compound; symmetry; method; volume [Å^3/atom]
ScZrPSe; R3m, rhombohedral; DFT (LDA); 18.6
WMoPtAl9; P312, trigonal; MACE-MPA-0 (machine-learned potential); 15.1